Simulation summary

rhombohedral CdHgSSe [R3m] | PBE | V/N: 28.3 Å3/atom
hexagonal Ti₂PBr [P-6m2] | revTPSS | V/N: 16.5 Å3/atom